DFT results

According to DFT (r2SCAN), La$_{3}$ZnO (space group Imma, #74) has an ω$_{log}$ (r2SCAN) of 7.5 meV, a clean-limit London penetration depth (r2SCAN) of 88 nm, a r2SCAN superconducting coherence length in the clean limit of 114 nm, a relative spread of the superconducting gap Δ$_{k}$ across the Fermi surface in r2SCAN of 64 % and a λ$_{ep}$⟨(ħω)²⟩ with the r²SCAN functional of 142 meV².

At the DFT (r2SCAN) level, LaIr$_{2}$Ge$_{2}$ (space group P4/nmm, #129) shows an ω$_{log}$ (r2SCAN) of 10.7 meV, a clean-limit London penetration depth (r2SCAN) of 65 nm, a r2SCAN superconducting coherence length in the clean limit of 218 nm, a relative spread of the superconducting gap Δ$_{k}$ across the Fermi surface in r2SCAN of 38 % and a λ$_{ep}$⟨(ħω)²⟩ with the r²SCAN functional of 118 meV².

At the DFT (r2SCAN) level, Th$_{5}$Rh$_{2}$ (space group C2/c, #15) shows an ω$_{log}$ (r2SCAN) of 7.9 meV, a clean-limit London penetration depth (r2SCAN) of 98 nm, a r2SCAN superconducting coherence length in the clean limit of 45 nm, a relative spread of the superconducting gap Δ$_{k}$ across the Fermi surface in r2SCAN of 17 % and a λ$_{ep}$⟨(ħω)²⟩ with the r²SCAN functional of 69 meV².

According to DFT (r2SCAN), Ti$_{2}$NbO (space group Cmmm, #65) has an ω$_{log}$ (r2SCAN) of 25.3 meV and a λ$_{ep}$⟨(ħω)²⟩ with the r²SCAN functional of 244 meV².

At the DFT (r2SCAN) level, AuSb$_{3}$ (space group R$\bar{3}$m, #166) shows an ω$_{log}$ (r2SCAN) of 8.0 meV, a clean-limit London penetration depth (r2SCAN) of 32 nm, a r2SCAN superconducting coherence length in the clean limit of 134 nm, a relative spread of the superconducting gap Δ$_{k}$ across the Fermi surface in r2SCAN of 32 % and a λ$_{ep}$⟨(ħω)²⟩ with the r²SCAN functional of 92 meV².

At the DFT (r2SCAN) level, A15 Ta$_{3}$Sb shows an ω$_{log}$ (r2SCAN) of 14.4 meV, a clean-limit London penetration depth (r2SCAN) of 90 nm, a r2SCAN superconducting coherence length in the clean limit of 3041 nm and a λ$_{ep}$⟨(ħω)²⟩ with the r²SCAN functional of 97 meV².

According to DFT (r2SCAN), Ti$_{2}$ZnN MAX phase has an ω$_{log}$ (r2SCAN) of 18.0 meV, a London magnetic penetration depth of the defect-free crystal of 65 nm, a r2SCAN superconducting coherence length in the clean limit of 469 nm, a relative spread of the superconducting gap Δ$_{k}$ across the Fermi surface in r2SCAN of 223 % and a λ$_{ep}$⟨(ħω)²⟩ with the r²SCAN functional of 414 meV².

According to DFT (r2SCAN), BaSmAl4 (space group F-43m) has an ω$_{log}$ (r2SCAN) of 14.5 meV, a clean-limit London penetration depth (r2SCAN) of 59 nm, a r2SCAN superconducting coherence length in the clean limit of 485 nm, a relative spread of the superconducting gap Δ$_{k}$ across the Fermi surface in r2SCAN of 28 % and a λ$_{ep}$⟨(ħω)²⟩ with the r²SCAN functional of 177 meV².

At the DFT (r2SCAN) level, TcCuAl2 (space group Fm-3m) shows an ω$_{log}$ (r2SCAN) of 17.2 meV, a clean-limit London penetration depth (r2SCAN) of 45 nm, a r2SCAN superconducting coherence length in the clean limit of 2552 nm and a λ$_{ep}$⟨(ħω)²⟩ with the r²SCAN functional of 197 meV².

According to DFT (r2SCAN), Hf$_{4}$ZrC$_{4}$ (space group C2/m, #12) has an ω$_{log}$ (r2SCAN) of 33.2 meV and a λ$_{ep}$⟨(ħω)²⟩ with the r²SCAN functional of 598 meV².

At the DFT (r2SCAN) level, Ti$_{3}$C$_{2}$N (space group Immm, #71) shows an ω$_{log}$ (r2SCAN) of 45.8 meV, a clean-limit London penetration depth (r2SCAN) of 43 nm, a r2SCAN superconducting coherence length in the clean limit of 1265 nm and a λ$_{ep}$⟨(ħω)²⟩ with the r²SCAN functional of 1125 meV².

According to DFT (r2SCAN), TmRuZn (space group Pnma, #62) has an ω$_{log}$ (r2SCAN) of 10.8 meV and a λ$_{ep}$⟨(ħω)²⟩ with the r²SCAN functional of 57 meV².

At the DFT (r2SCAN) level, Sc2BC2 (space group I4/mmm) shows an ω$_{log}$ (r2SCAN) of 42.6 meV and a λ$_{ep}$⟨(ħω)²⟩ with the r²SCAN functional of 962 meV².

At the DFT (r2SCAN) level, Ta$_{2}$NbC$_{3}$ (space group Immm, #71) shows an ω$_{log}$ (r2SCAN) of 21.7 meV, a clean-limit London penetration depth (r2SCAN) of 36 nm, a r2SCAN superconducting coherence length in the clean limit of 57 nm, a relative spread of the superconducting gap Δ$_{k}$ across the Fermi surface in r2SCAN of 32 % and a λ$_{ep}$⟨(ħω)²⟩ with the r²SCAN functional of 1171 meV².

According to DFT (r2SCAN), NaAuIn$_{2}$ (space group Cmcm, #63) has an ω$_{log}$ (r2SCAN) of 8.6 meV, a clean-limit London penetration depth (r2SCAN) of 48 nm, a r2SCAN superconducting coherence length in the clean limit of 8119 nm and a λ$_{ep}$⟨(ħω)²⟩ with the r²SCAN functional of 46 meV².

At the DFT (r2SCAN) level, NiPdSn$_{2}$ (space group Pmc2$_{1}$, #26) shows an ω$_{log}$ (r2SCAN) of 11.1 meV and a λ$_{ep}$⟨(ħω)²⟩ of 53 meV².